First-principles data

Task: estimate the PBEsol ΔSCF on r²SCAN+rVV10 geometries result for a surface Al atom (bonded to 5 O; 1.6 Å below the adsorbate-free surface's top heavy atom) beside reacted BCl3 (split into BCl2 (on O) and Cl (on Al)) on hydroxylated α-Al2O3(0001) (5.1 terminal OH/nm², 5.1 bridging OH/nm²) (adsorption density 0.73 nm⁻²) (remark: its lab check passed, but had no case like this; other products may be lower).
Answer: aluminum 2p3/2 core-electron binding energy shift (ΔCEBE) from the same level in the substrate 0.58 eV